Calculated properties

MoGeSi (space group I4mm, tetragonal), neutral Ge antisite on the Si site (Ge_Si), 27-atom supercell by GGA-PBEsol => density of states within about 0.4 eV of the Fermi energy 0.183 states/eV per atom